* otherwise clean Ge(001)-2×1, reaction CH(CH3)2* → H* + C3H6(g) (β-hydride elimination; the group's β H atom goes to a surface Ge atom that is two bonds from its site) at the two atoms of one dimer (Ge-CH(CH3)2 and Ge-H), 2.56 nm² cell: RPBE//r2SCAN+rVV10 (remark: not checked against measurements) forward activation energy 1.76 eV, Eb,rev referenced to the adsorbed products 0.64 eV, overall barrier height, largest energy difference between any state and a later, higher one, counting desorption 1.76 eV
* α-cristobalite SiO2(101) with a single-silanol density of 4.9 nm⁻², reaction O-Ta(NMe2)4* + H2 → O-TaH(NMe2)3* + HNMe2 (co-reactant's ligand exchange; following O-H* + Ta(NMe2)5 → O-Ta(NMe2)4* + HNMe2; the grafted Ta is bonded to one O of the surface), 1.63 nm² surface cell: RPBE//r2SCAN+rVV10 (remark: r2SCAN+rVV10 missed its lab check on barriers) ΔE‡ relative to the adsorbed reactants 1.01 eV, transition-state energy relative to the separated reactants 1.07 eV, reverse activation barrier Ea,r with respect to the adsorbed products 0.93 eV, largest energy rise from any state to any later state along the reaction coordinate, including product desorption 1.07 eV
* Si(100)-(2×1) saturated with coadsorbed NH2 and H (one of each per dimer, NH2 in a same-side arrangement along the row), etch step (*Si)2(*SiH)Si(NH2) + H2O(g) + H2O(g) → (*Si)2Si(NH2)(OH) + *SiH2 + H2O(g) (H2O breaking the Si-Si dimer bond, with a second H2O as the proton's relay), 1.18 nm² supercell: rev-vdW-DF2//r2SCAN+rVV10 (remark: r2SCAN+rVV10 missed its lab check on barriers; the saddle may be that of another motion) reaction barrier measured from the adsorbed initial state 1.66 eV, transition-state energy relative to the separated reactants 0.56 eV, reverse activation barrier with respect to the adsorbed final state 1.92 eV
* β-Si3N4(0001) with 6.0 NH2 and 6.0 NH per nm², reaction N-SiHCl2* + N → N-SiCl2* + NH (hydrogen abstraction by a radical; following N-H* + SiHCl3 → N-SiHCl2* + HCl; the grafted Si is bonded to one NH of the surface), 1.50 nm² cell: RPBE//r2SCAN+rVV10 (remark: not checked against measurements) ΔE‡ relative to the adsorbed reactants 0.29 eV, transition-state energy relative to the separated reactants 0.32 eV, reverse activation barrier Ea,r with respect to the adsorbed products 0.29 eV, largest energy rise from any state to any later state along the reaction coordinate, including product desorption 0.32 eV
* Si0.5Ge0.5(100)-(2×1) with one Cl per dimer atom, etch step Cl(g) → Cl (on its neighbour Si), with none of the surface's bonds parted (the first reaction of Cl• near the Ge-Si back bond of (*Si)2(*SiCl)GeCl), near the site: one Si atom starts bonded to Si at 2.35, Ge at 2.38, Ge at 2.40, Ge at 2.40 Å, 1.22 nm² cell: HSE06-D3(BJ)//r2SCAN+rVV10 (remark: this method missed its lab check on barriers; another bond may react more easily; its electronic state is in doubt; one random arrangement of the alloy; semilocal DFT tends to lower or remove radicals' barriers; the etchant has already bound at the start; the saddle may be that of another motion) barrier height measured from the initial state of the reaction path 0.00 eV